Calculated properties

Q: What does GGA-PBEsol give for MnCuScGe₂ [No. 119]?
A: The C13 is 87.44 GPa, the C33 is 200.9 GPa, the C44 is 46.06 GPa, the maximum atom-resolved spin moment is 2.547 Bohr magnetons, the Poisson's ratio (Hill) is 0.321 and the longitudinal wave velocity of the polycrystalline aggregate is 5.111 km s⁻¹.

Task: estimate the rVV10 result for Ga₃AlO₄F₄ [No. 156].
Answer: C13 77.63 GPa, C33 215.2 GPa, C44 47.08 GPa and Poisson's ratio (Hill) 0.338

Q: What does HSE give for Sc₂MgC [No. 166]?
A: The C13 is 13.42 GPa, the C33 is 138.3 GPa, the C44 is 25.45 GPa, the Poisson's ratio (Hill) is 0.237, the longitudinal wave velocity of the polycrystalline aggregate is 6.838 km s⁻¹ and the polycrystalline transverse sound velocity is 4.017 km s⁻¹.

Task: estimate the GGA-PBEsol result for CaLi₂SiS₄ [No. 121].
Answer: C13 36.14 GPa, C33 59.44 GPa, C44 26.98 GPa, Poisson's ratio (Hill) 0.285, longitudinal wave velocity of the polycrystalline aggregate 5.833 km s⁻¹ and polycrystalline transverse sound velocity 3.198 km s⁻¹

Q: What does GGA-PBEsol give for Mg₃Cd₄Se₂Te₅ [No. 160]?
A: The C13 is 28.41 GPa, the C33 is 66.21 GPa, the C44 is 11.60 GPa, the Poisson's ratio (Hill) is 0.352, the longitudinal wave velocity of the polycrystalline aggregate is 3.472 km s⁻¹ and the polycrystalline transverse sound velocity is 1.657 km s⁻¹.

Q: What does GGA-PBEsol give for RbNaCdS2 [I-4m2]?
A: The C13 is 10.83 GPa, the C33 is 35.16 GPa, the C44 is 3.01 GPa and the Poisson's ratio (Hill) is 0.327.

Task: estimate the GGA-PBEsol result for IrSrGe₂ [No. 166].
Answer: C13 50.09 GPa, C33 91.80 GPa, C44 45.61 GPa, Poisson's ratio (Hill) 0.326, longitudinal wave velocity of the polycrystalline aggregate 3.901 km s⁻¹ and polycrystalline transverse sound velocity 1.981 km s⁻¹

Task: estimate the HISS+SOC result for CuAg [No. 123].
Answer: C13 86.14 GPa, C33 120.4 GPa, C44 52.51 GPa, Poisson's ratio (Hill) 0.340, longitudinal wave velocity of the polycrystalline aggregate 3.995 km s⁻¹ and polycrystalline transverse sound velocity 1.967 km s⁻¹

Q: What does GGA-PBEsol give for ordered Ge₀.₃Si₀.₇ [No. 119]?
A: The C13 is 56.60 GPa, the C33 is 143.9 GPa, the C44 is 69.91 GPa, the Poisson's ratio (Hill) is 0.225, the Vickers hardness (empirical model) is 8.780 GPa and the longitudinal wave velocity of the polycrystalline aggregate is 7.033 km s⁻¹.

Task: estimate the GGA-PBEsol result for ZnRh₂Ir [No. 119].
Answer: C13 211.5 GPa, C33 366.4 GPa, C44 154.6 GPa, Drude plasma energy ħω_p averaged over directions 4.765 eV, in-plane Drude plasma frequency 5.251 eV and bare c-axis plasma frequency ωp,c 3.599 eV

Q: What does GGA-PBEsol give for Y2AlC [R-3m]?
A: The C13 is 33.83 GPa, the C33 is 124.6 GPa, the C44 is 37.26 GPa, the Poisson's ratio (Hill) is 0.282, the longitudinal wave velocity of the polycrystalline aggregate is 5.240 km s⁻¹ and the polycrystalline transverse sound velocity is 2.890 km s⁻¹.

Q: What does HSE give for WRuN2 [P3m1] (remark: doubtful: it relaxed to a cell whose proportions differ from the given one's by over 8%)?
A: The C13 is 238.6 GPa, the C33 is 614.3 GPa, the C44 is 54.76 GPa, the Poisson's ratio (Hill) is 0.384, the longitudinal wave velocity of the polycrystalline aggregate is 5.990 km s⁻¹ and the polycrystalline transverse sound velocity is 2.603 km s⁻¹.

Task: estimate the GGA-PBEsol result for BaEu4Cd [P4/mmm].
Answer: C13 14.14 GPa, C33 22.56 GPa, C44 16.91 GPa, maximum atom-resolved spin moment 7.329 Bohr magnetons, Poisson's ratio (Hill) 0.230 and longitudinal wave velocity of the polycrystalline aggregate 2.283 km s⁻¹

Task: estimate the r²SCAN result for CuPt₂B [No. 164].
Answer: C13 185.3 GPa, C33 215.9 GPa, C44 101.7 GPa, Drude plasma energy ħω_p averaged over directions 5.388 eV, in-plane Drude plasma frequency 4.789 eV and bare c-axis plasma frequency ωp,c 6.420 eV

Task: estimate the GGA-PBEsol result for ZnMg₄Se₂Te₃ [No. 160].
Answer: C13 28.68 GPa, C33 73.91 GPa, C44 10.57 GPa, Poisson's ratio (Hill) 0.354, longitudinal wave velocity of the polycrystalline aggregate 3.857 km s⁻¹ and polycrystalline transverse sound velocity 1.835 km s⁻¹

Q: What does r²SCAN give for tetragonal GeP?
A: The C13 is 15.25 GPa, the C33 is 167.0 GPa, the C44 is 30.73 GPa, the Poisson's ratio (Hill) is 0.222, the longitudinal wave velocity of the polycrystalline aggregate is 5.825 km s⁻¹ and the polycrystalline transverse sound velocity is 3.484 km s⁻¹.

Task: estimate the PBEsol+D3(BJ)-ATM result for Al₂In₂SbAs₃ [No. 115].
Answer: C13 50.67 GPa, C33 84.25 GPa, C44 35.70 GPa, Poisson's ratio (Hill) 0.303, Vickers hardness (empirical model) 4.355 GPa and longitudinal wave velocity of the polycrystalline aggregate 4.509 km s⁻¹

Q: What does GAM give for IrLiSe₂ [No. 164]?
A: The C13 is 28.63 GPa, the C33 is 57.19 GPa, the C44 is 20.78 GPa, the Poisson's ratio (Hill) is 0.258, the longitudinal wave velocity of the polycrystalline aggregate is 3.528 km s⁻¹ and the polycrystalline transverse sound velocity is 2.015 km s⁻¹.

Q: What does GGA-PBEsol give for ordered Zn₀.₄Cd₀.₆Te [No. 119]?
A: The C13 is 37.45 GPa, the C33 is 59.49 GPa, the C44 is 23.10 GPa, the Poisson's ratio (Hill) is 0.329, the longitudinal wave velocity of the polycrystalline aggregate is 3.403 km s⁻¹ and the polycrystalline transverse sound velocity is 1.716 km s⁻¹.

Q: What does DFT-LDA give for CaBaLi₂P₂ [No. 164]?
A: The C13 is 31.02 GPa, the C33 is 81.46 GPa, the C44 is 40.83 GPa, the Poisson's ratio (Hill) is 0.204, the longitudinal wave velocity of the polycrystalline aggregate is 5.520 km s⁻¹ and the polycrystalline transverse sound velocity is 3.364 km s⁻¹.

Q: What does GGA-PBEsol give for Sr₂KSbO [No. 123]?
A: The C13 is 15.38 GPa, the C33 is 98.86 GPa, the C44 is 27.43 GPa, the Poisson's ratio (Hill) is 0.205, the longitudinal wave velocity of the polycrystalline aggregate is 4.490 km s⁻¹ and the polycrystalline transverse sound velocity is 2.735 km s⁻¹.

Task: estimate the GGA-PBEsol result for AuPtPd₂ [No. 123].
Answer: C13 195.3 GPa, C33 244.9 GPa, C44 80.17 GPa, Poisson's ratio (Hill) 0.389, longitudinal wave velocity of the polycrystalline aggregate 4.151 km s⁻¹ and polycrystalline transverse sound velocity 1.773 km s⁻¹

Task: estimate the r²SCAN result for InGa2Al2P5 [I-4m2].
Answer: C13 62.28 GPa, C33 131.1 GPa, C44 63.23 GPa, Poisson's ratio (Hill) 0.256, Vickers hardness (empirical model) 7.482 GPa and longitudinal wave velocity of the polycrystalline aggregate 6.480 km s⁻¹

Q: What does GGA-PBEsol give for Cd4MgSeTe4 [I-4m2]?
A: The C13 is 36.28 GPa, the C33 is 51.76 GPa, the C44 is 18.82 GPa, the Poisson's ratio (Hill) is 0.353, the longitudinal wave velocity of the polycrystalline aggregate is 3.339 km s⁻¹ and the polycrystalline transverse sound velocity is 1.591 km s⁻¹.

Task: estimate the GGA-PBEsol result for Zn₂CuMg [No. 123].
Answer: C13 73.47 GPa, C33 80.76 GPa, C44 68.88 GPa, Drude plasma energy ħω_p averaged over directions 7.862 eV, in-plane Drude plasma frequency 8.037 eV and bare c-axis plasma frequency ωp,c 7.502 eV

Q: What does GGA-PBEsol give for BeCd₃S₂Se₂ [No. 160]?
A: The C13 is 44.15 GPa, the C33 is 117.5 GPa, the C44 is 16.00 GPa, the Poisson's ratio (Hill) is 0.358, the longitudinal wave velocity of the polycrystalline aggregate is 4.120 km s⁻¹ and the polycrystalline transverse sound velocity is 1.936 km s⁻¹.

Task: estimate the GGA-PBEsol result for Al₂GaTi [No. 139].
Answer: C13 45.57 GPa, C33 226.6 GPa, C44 90.45 GPa, Drude plasma energy ħω_p averaged over directions 4.426 eV, in-plane Drude plasma frequency 4.594 eV and bare c-axis plasma frequency ωp,c 4.069 eV

Q: What does HSE give for SnNi₂Au [No. 123]?
A: The C13 is 149.8 GPa, the C33 is 194.8 GPa, the C44 is 86.09 GPa, the Poisson's ratio (Hill) is 0.365, the longitudinal wave velocity of the polycrystalline aggregate is 4.272 km s⁻¹ and the polycrystalline transverse sound velocity is 1.970 km s⁻¹.

Q: What does GGA-PBEsol give for CsScTe2 [R-3m]?
A: The C13 is 21.04 GPa, the C33 is 65.66 GPa, the C44 is 22.23 GPa, the Poisson's ratio (Hill) is 0.256, the longitudinal wave velocity of the polycrystalline aggregate is 3.309 km s⁻¹ and the polycrystalline transverse sound velocity is 1.896 km s⁻¹.

Task: estimate the DFT-LDA result for SrMgTe2 [R-3m].
Answer: C13 31.35 GPa, C33 76.70 GPa, C44 31.11 GPa, Poisson's ratio (Hill) 0.263, longitudinal wave velocity of the polycrystalline aggregate 3.983 km s⁻¹ and polycrystalline transverse sound velocity 2.260 km s⁻¹

Task: estimate the GGA-PBEsol result for Fe₃VTa₂ [No. 166].
Answer: C13 165.2 GPa, C33 333.3 GPa, C44 80.03 GPa, maximum atom-resolved spin moment 0.786 Bohr magnetons, Poisson's ratio (Hill) 0.320 and longitudinal wave velocity of the polycrystalline aggregate 5.444 km s⁻¹

Task: estimate the GGA-PBEsol result for BaCaPdCd [R3m].
Answer: C13 16.38 GPa, C33 28.16 GPa, C44 12.72 GPa, Poisson's ratio (Hill) 0.398, longitudinal wave velocity of the polycrystalline aggregate 2.547 km s⁻¹ and polycrystalline transverse sound velocity 1.049 km s⁻¹